## 4H-SiC [P63mc], As on Si's site next to Ga on Si's site, 4H polytype, charge 0, on the Si site with 4 C at 1.88 to 1.89 Å and the Si site with 4 C at 1.89 to 1.90 Å
DFT-r2SCAN results
remark: such values missed their lab check
initial-state C 1s binding-energy shift from the perfect crystal (one atom 1.2 Å from the defect's centre): 0.36 eV
initial-state C 1s binding-energy shift from the perfect crystal (mean over 2 atoms 2.5 Å from the defect's centre, the lower in value of 2 sorts there): -0.51 eV
initial-state C 1s binding-energy shift from the perfect crystal (mean over 2 atoms 2.5 Å from the defect's centre, the higher in value of 2 sorts there): 0.85 eV
initial-state Si 2p binding-energy shift from the perfect crystal (one atom 2.7 Å from the defect's centre): -0.06 eV
initial-state C 1s binding-energy shift from the perfect crystal (one atom 3.3 Å from the defect's centre): 0.81 eV
initial-state C 1s binding-energy shift from the perfect crystal (one atom 3.4 Å from the defect's centre): -0.52 eV

## cubic diamond (carbon), Be-Mg pair (BeC–MgC), net charge -2 e
DFT-r2SCAN results
remark: such values missed their lab check; one k-point can split like atoms by about 0.3 eV
initial-state C 1s binding-energy shift from the perfect crystal (mean over 3 atoms 1.7 Å from the defect's centre): -3.12 eV
initial-state C 1s binding-energy shift from the perfect crystal (mean over 3 atoms 2.6 Å from the defect's centre): -4.77 eV
initial-state C 1s binding-energy shift from the perfect crystal (mean over 3 atoms 2.7 Å from the defect's centre): -0.75 eV
initial-state C 1s binding-energy shift from the perfect crystal (mean over 3 atoms 2.9 Å from the defect's centre): -1.82 eV
initial-state C 1s binding-energy shift from the perfect crystal (mean over 3 atoms 3.1 Å from the defect's centre): -0.71 eV